PBE run on In3AlGa2Se6, 2D sheet (remark: doubtful: it includes the strain energy of another functional's geometry) finished: alloy formation energy referenced to the corresponding InGaSe2 and InAlSe2 sheets = -2.473 meV/atom